| Crystal | Space group | Theory | Result |
|---|---|---|---|
| Sc-Os compound Sc11Os4 | No. 225 | r²SCAN | NN Sc–Os separation 2.65 Å |
| CsRbNaP | P-3m1 | r2SCAN+rVV10 | electron effective mass 0.21 m_e |
| Na2CrNpO6 | P21/c | r2SCAN+U | width of the fully spin-polarized energy window below the VBM 1.11 eV; opposite-spin conduction band edge above the CBM 0.08 eV |
| SrPb2O2Cl2 | No. 12 | HSE06 | calculated min. direct gap 3.49 eV; calculated fundamental gap including spin–orbit effects 3.27 eV; calculated direct gap E_g,dir with spin-orbit coupling included 3.37 eV |
| FrUSbO6 | No. 74 | r²SCAN | m_e* along b 12 m_e |
| rubidium palladium hydride RbPd2H | No. 227 | r²SCAN | volume 17.9 A^3/atom |
| AcRhPO | No. 129 | r²SCAN | interband imaginary permittivity ε″ at 3 eV 6.9; interband imaginary permittivity ε″ at 5 eV 5.4 |
| nickel gold fluoride NiAuF6 | No. 148 | r2SCAN+U | band gap pressure coefficient -13.1 meV/GPa; calculated hydrostatic deformation potential of the gap (dE_g/dlnV) 0.48 eV; calculated change in the smallest direct energy gap per unit volumetric strain 0.58 eV; logarithmic volume derivative of the magnetic moment -0.08; bulk modulus 36.9 GPa |